Formula  Case  Method  Carbon-13 contact hyperfine coupling [MHz]  ¹³C anisotropic hyperfine parameter b (A∥ = a + 2b) [MHz]  Spin-up minus spin-down electron count in the atom's Voronoi cell [electrons]  Site-projected net spin of s character (PAW sphere) [electrons]  p-projected spin magnetization within the atom's PAW sphere [electrons]
4H-SiC  boron–boron defect pair (B_Si–B_Si), 4H polytype, charge -1, spin 1/2, on the hexagonal site of Si and the hexagonal site of Si, about C1 symmetry, nucleus: C with 4 Si at 1.88 to 1.89 Å, 2.95 Å from the atom with the most spin  HSE06  12.6  3.57  0.032  0.002  0.018